Simulation summary

Within r2SCAN+rVV10, the scheelite-type NaSmW2O8 (123) surface [I-4] is found to have a surface formation energy of 1.01 J/m2.
Within r2SCAN meta-GGA, the (121) surface of LiGa2 [Imma] is found to have a work function of 3.87 eV.
Within r2SCAN meta-GGA, TiMo3N4 [Amm2] is found to have a mean atomic volume of 9.9 Å³ per atom.
the Be2Si2C3 (103) surface [P42/nmc] was studied in r2SCAN meta-GGA, where its surface formation energy equals 2.48 J/m2.
Within r2SCAN meta-GGA, garnet-type Li3La3Te2O12 (temperature: 300) is found to have a relative weight of four-phonon processes in the scattering of heat-conducting phonons at 300 K (r2SCAN Boltzmann transport) of 2.8 % and a cutoff MFP giving half of the total lattice thermal conductivity at 300 K by the BTE with the r2SCAN meta-GGA of 105.9 nm.
Within strained cells' levels (r2SCAN, without spin-orbit coupling), Sc5Pt2Au3PbSn2Bi2 [Imm2] (temperature: 300, bands: hse06, carriers: holes, doping: 19) is found to have a valence-band deformation potential of 2.1 eV.
Within HSE06 hybrid DFT, InNbO3 [R-3] is found to have a theoretical E_g (direct) of 1.67 eV.
trigonal Ti2C [R-3m] was studied in vdW-DF3-opt2, where its E_form equals -0.69 eV atom⁻¹.